Simulation summary

| Compound | Space group | Method | Color coordinate L* | a* coordinate in CIELAB color space | CIELAB yellow-blue coordinate b* | Chroma in the CIE L*a*b* colour space |
|---|---|---|---|---|---|---|
| Fe2TaSc | #123 | DFT-r2SCAN | 78 | 0.00 | -2 | 2 |
| CsCePdS3 | P21/m | r2SCAN+rVV10 | 56 | -3 | 3 | 4 |
| NbWMo2 | P4/mmm | DFT-r2SCAN | 79 | 3 | -2 | 4 |
| AgPt4Y | #216 | DFT-r2SCAN | 79 | 2 | -6 | 6 |
| Ag5TeS6 | C2/m | DFT-r2SCAN | 69 | -3 | -1 | 3 |
| Pt4IrRh5 | #123 | DFT-r2SCAN | 91 | 0.00 | 3 | 3 |
| Y2B3C2 | Cmmm | DFT-r2SCAN | 63 | 6 | 4 | 7 |
| La3Au2Zn2Ge4 | Immm | DFT-r2SCAN | 77 | -1 | 0.00 | 1 |
| Ga2Pd8Ge | #71 | DFT-r2SCAN | 83 | 0.00 | 4 | 4 |
| CoFe2Si | #47 | DFT-r2SCAN | 78 | 4 | 2 | 4 |
| GaCuSc2 | #225 | DFT-r2SCAN | 74 | -2 | 6 | 7 |
| La3Au4Ga4 | Immm | DFT-r2SCAN | 77 | -2 | 5 | 6 |
| Al5IrCr | #123 | DFT-r2SCAN | 78 | 0.00 | 5 | 5 |
| Al10Pd2La | #69 | DFT-r2SCAN | 88 | 0.00 | 2 | 2 |
| La3Ni6Ga2 | Im-3m | DFT-r2SCAN | 82 | 3 | 7 | 8 |
| Al3Pd4Hf | #166 | DFT-r2SCAN | 79 | -5 | 11 | 12 |